When the gas-phase abstraction TaH3Cp2 + NH2 → TaH2Cp2 + NH3 is calculated with ωB97X-D3(BJ), the Hirshfeld charge q(Ta) in the first product is 0.26 e, the length of the newly formed N–H bond in the second product is 1.01 Å, the second-product Mayer bond order for the newly created N–H bond is 1.00 and the Hirshfeld atomic charge of N in the second reaction product is -0.33 e.

When a 2-atom Co cluster on β-Si3N4(10-10) with 4.5 NH2 and 4.5 NH per nm² (lowest form found, unreacted with the surface) is calculated with DFT (PBEsol) (remark: the same calculation in r2SCAN+rVV10 missed its lab check; may include a change of the surface itself; an atom lies within the surface), the binding energy per atom relative to isolated adatoms (positive = bound) is 1.30 eV and the adatom detachment energy (one atom, final state an isolated adatom) is 2.61 eV.

We ran r²SCAN+rVV10 on fluorinated rutile GeO2(110), with 5.6 terminal F and 5.6 bridging F per nm², after replacing 0.9 O per nm² by 2 F each (1.07 nm² cell) (remark: a rebuilt layer, which a real surface needn't reach; sensitive to the slab's thickness) and found that its pre-modification mean Bader charge of surface Ge that becomes bonded to 1 added F is 2.64 e, its mean Bader charge of surface Ge bonded to 1 added F, after modification is 2.66 e, its mean interatomic distance, prior to modification, along the Ge–O back bonds that stay intact, for surface Ge binding 1 added F is 1.922 Å and its mean interatomic distance along intact Ge–O back bonds in the modified surface, for surface Ge binding 1 added F is 1.899 Å.

When Cd on C's site in C (Fd-3m) (charge 0, spin 1, about C3v symmetry, nucleus: C with 3 C at 1.48 to 1.50 Å and 1 Cd at 1.92 Å, with the most spin, mean of 3 alike) is calculated with r²SCAN on HSE06 geometries, the N↑ − N↓ in the atom's Voronoi cell is 0.387 electrons.

We ran r²SCAN+rVV10 on r²SCAN geometries on cleavage on the (10-11) plane of LiTaO3 (R3c) (LiNbO3-type structure, a corrugated cut whose sides interlock by 0.60 Å, with O outermost on both sides) (remark: not checked against measurements; may depend on the slab's thickness; this cut was chosen for its relaxed work, and a flat one may break fewer bonds) and found that its sum of the unrelaxed surface energies of the two cleavage faces (γ_1 + γ_2) is 6.44 J m⁻².

When H at an interstitial site near the interface between the MoS2 monolayer and its amorphous Al2O3 overlayer (0.4 Å into the monolayer MoS2 from interface 1, bonded to 1 O at charge +1, bonded to 1 S at charge -1) is calculated with HSE06+D3(BJ) (remark: one site in one model), the net spin moment of the cell at charge 0 is 1 μB, the shortest bond length of the H atom, to S, charge state 0 is 1.379 Å, the Q(H) from IAO analysis, charge state 0 is 0.13 e and the maximum on-site spin moment from Hirshfeld partitioning, on Mo, charge state 0 is 0.68 μB.

We ran harmonic transition-state theory on optB88-vdW//rev-vdW-DF2 on the reaction Co(Me-amd)2* + H* → Co(Me-amd)* + HMe-amd* on Si-terminated CoSi2(111) precovered with 8.1 H per nm² (1.49 nm² cell, HMe-amd: N,N'-dimethylacetamidine, Me-amd: N,N'-dimethylacetamidinate) (remark: the same calculation in rev-vdW-DF2 missed its lab check on clean surfaces' barriers; it may split as it lands; the layer has a lower arrangement that the search missed; may be too fast, as any rise to the separated fragments isn't counted) and found that its log10 of the site-normalized forward rate constant in s⁻¹ at unit coverages, 200 °C is -3.0, its log10 of the site-normalized forward rate constant in s⁻¹ at unit coverages, 300 °C is -0.2 and its log10 of the site-normalized forward rate constant in s⁻¹ at unit coverages, 400 °C is 1.8.

When the reaction Ca* + 2 F* + Si(CH3)3(OCH3)(g) → Ca vacancy + CaF(OCH3)(g) + SiF(CH3)3(g) at a top Ca atom (originally bonded to 7 F) on CaF2 (111) surface (1.52 nm² cell) is calculated with rev-vdW-DF2//r²SCAN+rVV10 (remark: r2SCAN+rVV10 missed its lab check on which materials etch), the overall reaction energy per atom removed is 6.06 eV.

We ran r2SCAN meta-GGA on a Zn atom (neighbours O at 2.01, 2.01 and 2.04 Å; H at 1.68 Å; nearest metal Zn at 2.79 Å; 1.68 Å from the defect) at an O vacancy holding one H (charge +1; as H on metal; the missing O was bonded to 2 In and 2 Zn; nearest metals Zn at 1.9 Å, In at 2.1 Å, Zn at 2.6 Å, In at 3.0 Å and In at 3.6 Å) in amorphous In-Zn oxide (In:Zn = 1:1) (remark: such values missed their lab check; a learned potential made the glass) and found that its C_Q (e²qQ/h) of ⁶⁷Zn is -11.4 MHz and its EFG tensor asymmetry is 0.65.

We ran r²SCAN ΔSCF on r²SCAN+rVV10 geometries on a surface Ni atom (bonded to 4 Si, and to Zr of the adsorbate; 0.1 Å below the adsorbate-free surface's top heavy atom) beside intact adsorbed Zr(NMe2)4 on bare NiSi(010), in the setting Pnma, whose b is the shortest axis (coverage 0.44 per nm²) (remark: its lab check passed, but had no case like this; the thin slab distorts; the surface is metastable, as it has a lower form; partly dissociated, with a bond stretched by over 18%) and found that its ΔE_B(Ni 2p3/2) relative to the substrate line is -0.63 eV, its initial-state contribution to the Ni 2p3/2 core-level shift relative to the substrate peak is -0.74 eV and its final-state relaxation term in BE(Ni 2p3/2) − BE(substrate Ni 2p3/2) is 0.11 eV.

We ran PBEsol on r²SCAN geometries on Ga on Si's site in IrSi (Pnma) (remark: not checked against measurements) and found that its defect formation energy of dissolved Ga, chemical potentials fixed by bulk Ga and bulk Si is 0.88 eV.

We ran r²SCAN+rVV10 on B2H6 on the Si(100)-(2×1):F surface, one F on every dimer atom (coverage 0.85 per nm², intact) and found that its nearest nonbonded approach of adsorbate H to surface Si is 3.02 Å and its largest adsorption-induced change in B-H bond length is 0.010 Å.